Computed values

Within HSE06+SOC, electrons as charge carriers in CsSnPS4 (Pnma) is found to have a highest power factor over relaxation time (300 K) of 18 ×10¹⁰ W/(m K² s), a highest power factor over relaxation time (600 K) of 29 ×10¹⁰ W/(m K² s) and a highest power factor over relaxation time (900 K) of 38 ×10¹⁰ W/(m K² s).